third intermediate in the aqueous cleavage of the Si-O bond of Si(NH2)3-OSiH3 (a cluster model of silicon oxynitride) by HF, 3 further explicit waters, etchant at 1 mol/L, associative path; at this point: adduct by B3LYP-D4/C-PCM → r(Si–O_leaving) 1.756 Å, new Si–F bond length 1.732 Å, ∠(new ligand–central atom–leaving group) 90 degrees
bare α-Al2O3(0001), ordered monolayer of the thiol C2H6S (R-SH → RS* + H*, R = ethyl, H* on a surface anion), 5.11 molecules per nm², 1 per cell by r²SCAN+rVV10 on rev-vdW-DF2 geometries (remark: this kind of calculation missed its lab check; such changes were mostly too negative) → Φ_coated − Φ_uncoated (step in E_vac at zero band bending) 0.64 eV
beta-Si3N4, Rh_i, global-minimum configuration found for each charge state by hybrid DFT (HSE06) (remark: not checked against measurements) → Ω_rel at q = 0 3.0 Å3
3C-GaP, Ga_i, charge +2, spin 1/2, about Td symmetry, nucleus: P with 4 Ga at 2.35 to 2.36 Å, 9.74 Å from the atom with the most spin, mean of 12 alike by r²SCAN on HSE06 geometries (remark: the isotropic part lacks core polarization) → ³¹P Fermi contact hyperfine constant 6.55 MHz, b(³¹P) (A∥ = a + 2b) 0.94 MHz
a free-standing (010) film of 4 cation layers cut from antipolar orthorhombic (Pbca) HfO2, indexed on a 10.0 × 5.2 × 5.0 Å cell, bare by r²SCAN+rVV10 (remark: not checked against measurements; it may have no barrier to the lower form; only metastable) → surface energy per unit area (mean of both faces) 2.18 J m⁻², energy difference E − E_m (m: bulk monoclinic P21/c phase) 880.9 meV per cation, energy relative to the most stable structure found for this film 15 meV per cation, absolute vacuum-level difference between the two surfaces 0.00 eV
anatase polymorph of TiO2 with 1 O-site vacancy and substitution of 2 Ti by Sc per 12 formula units, most stable of the configurations tested, unstressed P1 structure, axes as in ideal anatase with a ≤ b, single-domain constant-strain values at 0 K by r²SCAN+rVV10 with PBEsol's Born charges and ε∞ (remark: this method missed its lab check; the cell is polar, so this may be a frozen ferroelectric's response) → smallest principal value of the zero-frequency dielectric tensor 21.0, principal static dielectric constant ε_2 (ε_1 ≤ ε_2 ≤ ε_3) 38.6, ε_static (largest eigenvalue) 44.6
CuCl2 (001) surface, reaction Cu* + 2 Cl* → Cu vacancy + CuCl2(g) at a top Cu atom (originally bonded to 4 Cl), periodic surface cell, 1.67 nm² in area by rev-vdW-DF2//r²SCAN+rVV10 (remark: not checked against measurements; a lower magnetic state may exist; its electronic state is in doubt) → desorption energy (E_des) of the etch product 2.79 eV
gas-phase dissociative electron attachment e⁻ + GaCl2(NEtMe) → GaCl2⁻ + NEtMe by B2GP-PLYP-D3(BJ)//ωB97X-D3(BJ) (remark: not checked against measurements) → thermochemical threshold E_th(0 K) 0.20 eV
pair of neutral H and V atoms in vacuum, lowest-lying state found, measured from the free-atom dissociation limit by scalar-relativistic ωB97M-V (remark: not checked against measurements) → V(r = 0.25 Å) 380.2 eV, V(r = 0.3 Å) 258.4 eV, V(r = 0.35 Å) 179.2 eV, V(r = 0.4 Å) 126.5 eV, V(r = 0.45 Å) 90.91 eV, V(r = 0.5 Å) 66.37 eV
TiN(100) (clean surface), reaction EtSH → SEt* + H* (by S-H scission, with the H going to the surface's N; EtSH = ethanethiol), 1.16 nm² of surface per supercell by r²SCAN+rVV10 → bond distance of the new H-N bond in the final state 1.05 Å
GaN (P63mc), Al on Ga's site at the I2 stacking fault on (0001), charge 0 by HSE06 on r²SCAN geometries (remark: not checked against measurements) → E_seg at the site nearest the fault plane, negative for binding 0.017 eV, E_seg at the most stable site near the fault, negative for binding 0.001 eV
the gas-phase dissociative ionization e⁻ + GeCl2(NHMe2) → GeCl2 + HNMe2⁺ + 2 e⁻ by PBE0-D3(BJ)//ωB97X-D3(BJ) (remark: not checked against measurements) → thermochemical threshold E_th(0 K) 9.21 eV